* CdS (P63mc): DFT (r2SCAN) formation energy -0.8 eV/atom [experimental value: CdS (hexagonal, P63mc): formation enthalpy -161.9 kJ/mol]
* (111)-oriented Cu2CdSiSe3S surface (Cm, no. 8): DFT (r2SCAN) surface energy 0.5 J/m2
* (130)-oriented Ti4N surface (Cmmm, no. 65): DFT (r2SCAN) surface energy 2.1 J/m2
* Cs2BiHgBr6 (Fm-3m, no. 225): r²SCAN+rVV10, from the Fermi surface mean plasma frequency 2.49 eV
* La3PtSi2 (Pnma, no. 62): DFT (r2SCAN) (remark: the magnetic order is undecided) magnetic moment 0.1 μB/atom
* V2AlN (P63/mmc, no. 194): DFT (r2SCAN) density 5.08 g/cm³, energy above competing phases 33 meV/atom, cohesive energy 5.32 eV/atom, states at Fermi level 0.50 per eV per atom
* Li2CdCl4 (Imma, no. 74): hybrid DFT (HSE06) volume 22 Å³/atom
* LiCd2InTe4 (I-42m, no. 121): HSE06+D3 calculated band gap 2.1 eV